First-principles data

crystal; case; method; remark; result
clean Ag(111); ordered monolayer of the amine C10H6F17N (R-NH2 → RNH2*, R = 1H,1H,2H,2H-perfluorodecyl), 2.78 molecules per nm², 1 per cell; r2SCAN+rVV10 on rev-vdW-DF2 geometries; "this kind of calculation missed its lab check; such changes were mostly too negative"; change in work function on coating -0.94 eV
pristine (110) face of RuAl; ordered monolayer of the alcohol C8H18O (R-OH → RO* + ½ H2, R = octyl), 5.32 molecules per nm², 2 per cell; rev-vdW-DF2; "this kind of calculation missed its lab check; r2SCAN+rVV10's magnetism here may be an artefact; such changes were mostly too negative"; change in work function on coating -2.18 eV
bare monoclinic ZrO2(-111); ordered monolayer of the amine C6H7N (R-NH2 → RNH2*, R = phenyl), 2.25 molecules per nm², 1 per cell; rev-vdW-DF2; "this kind of calculation missed its lab check; such changes were mostly too negative"; change in work function on coating (the step in the vacuum level, with no band bending) -1.13 eV
clean rutile SnO2(110); ordered monolayer of the carboxylic acid C3H6O2 (R-COOH → RCOO* + H*, R = ethyl, H* on a surface anion), 4.66 molecules per nm², 2 per cell; rev-vdW-DF2; "this kind of calculation missed its lab check; sensitive to the slab's thickness; such changes were mostly too negative; not every molecule is bonded to the surface; protons moved, so the layer isn't quite the equation's product"; change in work function on coating (the step in the vacuum level, with no band bending) -2.43 eV
bare α-Al2O3(1-102); ordered monolayer of the carboxylic acid C13H26O2 (R-COOH → RCOO* + H*, R = dodecyl, H* on a surface anion), 2.74 molecules per nm², 2 per cell; BEEF-vdW on rev-vdW-DF2 geometries; "this kind of calculation missed its lab check; such changes were mostly too negative"; change in work function on coating (the step in the vacuum level, with no band bending) -0.97 eV
pristine (100) face of TiN; ordered monolayer of the carboxylic acid C12H24O3 (R-COOH → RCOO* + ½ H2, R = 11-hydroxyundecyl), 3.2 molecules per nm², 2 per cell; rev-vdW-DF2; "this kind of calculation missed its lab check; such changes were mostly too negative"; change in work function on coating -0.07 eV
clean Rh(111); ordered monolayer of the phosphonic acid C6H7O3P (R-PO(OH)2 → RPO3* + H2, R = phenyl), 3.22 molecules per nm², 1 per cell; BEEF-vdW on rev-vdW-DF2 geometries; "this kind of calculation missed its lab check; such changes were mostly too negative"; change in work function on coating -0.89 eV
bare NiAl(110); ordered monolayer of the alcohol C12H26O (R-OH → RO* + ½ H2, R = dodecyl), 4.33 molecules per nm², 1 per cell; rev-vdW-DF2; "this kind of calculation missed its lab check; such changes were mostly too negative"; change in work function on coating -1.90 eV
pristine (10-10) face of AlN; ordered monolayer of the carboxylic acid C5H10O2 (R-COOH → RCOO* + H*, R = butyl, H* on a surface anion), 3.24 molecules per nm², 1 per cell; optB88-vdW on rev-vdW-DF2 geometries; "this kind of calculation missed its lab check; such changes were mostly too negative"; change in work function on coating (the step in the vacuum level, with no band bending) -1.50 eV
hydroxylated wurtzite ZnO(0001), with 5.6 bridging OH per nm²; ordered monolayer of the silanetriol C4H12O3Si (O-H* + R-Si(OH)3 → O-Si(OH)2R* + H2O, R = butyl), 3.7 molecules per nm², 2 per cell; optB88-vdW on rev-vdW-DF2 geometries; "this kind of calculation missed its lab check; the polar slab has an unscreened field; such changes were mostly too negative; the silanes aren't cross-linked; protons moved, so the layer isn't quite the equation's product; includes a rearrangement of the surface"; change in work function on coating (the step in the vacuum level, with no band bending) 2.07 eV
bare Cu(110); ordered monolayer of the phosphonic acid C18H39O3P (R-PO(OH)2 → RPO3H* + ½ H2, R = octadecyl), 3.19 molecules per nm², 2 per cell; optB88-vdW on rev-vdW-DF2 geometries; "this kind of calculation missed its lab check; such changes were mostly too negative; noisy by about 0.05 eV; a thicker slab binds a little more weakly"; change in work function on coating -1.04 eV
pristine (001) facet of monoclinic-phase HfO2; ordered monolayer of the thiol C11H25NS (R-SH → RS* + H*, R = 11-aminoundecyl, H* on a surface anion), 3.79 molecules per nm², 1 per cell; BEEF-vdW on rev-vdW-DF2 geometries; "this kind of calculation missed its lab check; such changes were mostly too negative; the surface may rebuild to a lower form"; change in work function on coating (the step in the vacuum level, with no band bending) -1.07 eV